Computed values

With revPBE+D3(BJ), we obtain for a Cu dopant on a Zn site (Cu$_\text{Zn}$) (site 1 of 2) in MgCdZn$_{2}$O$_{4}$ in Pm, no. 6 (doped with 25% copper) a net spin moment of the cell of 1 μB and a largest spin moment on one atom of 0.801 μB.

With GGA-PBE, we obtain for a neutral Sn vacancy (site 2 of 2) in SnSi2 in P3m1 (24-atom cell) a net spin moment of the cell of 0.022 μB and a largest spin moment on one atom of 0.001 μB.

Calculations on N substituting for C (site 3 of 5) in SnSi4C5 in R3m (6.67% N) with GGA-PBE (remark: doubtful) yield a net spin moment of the cell of 0.250 μB and a largest spin moment on one atom of 0.016 μB.

Calculations on a Be dopant on a B site (Be$_\text{B}$) in BaInBO$_{3}$F$_{2}$ in P-62c, no. 190 (sublattice concentration 1/6) with r²SCAN yield a net spin moment of the cell of 1 μB and a largest spin moment on one atom of 0.112 μB.